Calculated properties

Task: estimate the GGA-PBEsol result for a freestanding sheet of ZrTiTe₄ (biaxially strained in plane by +2.4%).
Answer: work function Φ 4.97 eV

Q: What does HSE give for a freestanding sheet of Zr₂VWTe₈ (remark: not the ground state; doubtful: this k-mesh is coarse for a metal)?
A: The work function Φ is 4.95 eV.

Task: estimate the r²SCAN result for a freestanding sheet of vanadium(IV) sulfide (VS₂).
Answer: work function Φ 5.61 eV

Task: estimate the LDA result for a sheet of ReSSe (on the lattice of VSSe).
Answer: work function Φ 4.64 eV

Task: estimate the GGA-PBE result for a sheet of FeOCl (remark: not the ground state).
Answer: work function Φ 6.34 eV

Task: estimate the LDA result for a freestanding sheet of molybdenum(IV) telluride (MoTe₂) (uniaxial Δa/a_0 = +1.5%, with a the shortest lattice vector).
Answer: work function Φ 4.72 eV

Q: What does r²SCAN give for a freestanding sheet of ZrSnTe₄?
A: The work function Φ is 5.49 eV.

Q: What does GGA-PBE give for a freestanding sheet of TiPtSTe₃ (biaxially strained in plane by -1.5%) (remark: doubtful)?
A: The work function Φ is 4.37 eV.